Calculated properties

## Cu2 O4 Zn1 in I41/a, under biaxial strain of +1% in the (110) plane
PET-OMAD-S (machine-learned potential) results
total energy per atom referenced to zero strain: 1.043 meV/atom
mean in-plane normal stress in the tension-positive convention: 1.692 GPa

## PtTl4 in Im-3m, at 2 GPa
r²SCAN results
density of states within about 0.2 eV of the Fermi energy: 0.588 states/eV per atom

## Se3 Sn4 Te1 in Pm
r2SCAN+rVV10 results
ΔH_f: -0.4 eV/atom

## Ge1 Mo1 Si3 Ti3 in Pmm2, under biaxial strain of -2.4% in the (001) plane
PBEsol results
atomic volume: 14 A^3/atom

## Mo2 N3 Nb1 in P-6, uniaxial strain ε = +0.75% along [0001]
MACE-MPA-0 (machine-learned potential) results
atomic volume: 11 A^3/atom

## Sr2HfFeO6 in Fm-3m
LAK results
atomic volume: 12 A^3/atom

## Al2 In1 N3 in P3m1, under biaxial strain of -1.5% in the (0001) plane
LDA results
atomic volume: 12 A^3/atom

## Ge1 Sb2 Te4, 2D sheet
RPBE results
E_vac − E_CBM: 3.9 eV

## Al1 B1 N2 in P3m1, under biaxial strain of -1.5% in the (0001) plane
r²SCAN results
atomic volume: 8 A^3/atom

## PtNiGeSi in Pmn21, -1.6% uniaxial strain along [001]
PBEsol results
lattice parameter along the a axis: 3.521 Å
b-axis lattice constant: 5.533 Å
c lattice constant: 5.755 Å
mass per unit volume: 10.50 g/cm³
mean NN distance: 2.394 Å
d_min(Ge–first shell): 2.426 Å

## Cd3SSeTe in Imm2, +1% biaxial strain in the (001) plane
HSE06@PBE results
theoretical E_g: 1.2 eV

## cubic SrRuO3
HSE06 results
theoretical E_g: 0.0 eV
measured: SrRuO3 (Pnma): band gap = 0 eV (a metal, no gap)